DFT results

Crystal; System; Method; Remark; Quadrupole coupling C_Q of ¹⁷O [MHz]; Field-gradient asymmetry η
amorphous InGaZnO4 of low density (4.75 g/cm³); O atom (bonded to 2 In and 1 Ga at 1.90 to 2.07 Å), defect-free, quenched sample 8; r2SCAN; "such values missed their lab check; a learned potential made the glass"; 5.48; 0.63